Calculated properties

## Co3Mn2Si (Cmmm), (001) plane strained biaxially by +1.5%
PBEsol+DMFT results
largest long-lived d-shell local moment in the paramagnetic state: 3.443 Bohr magnetons
max. instantaneous d moment: 3.624 Bohr magnetons

## Cu3MnTe4 (P-43m)
HSE06 results
computed E_gap: 0.0 eV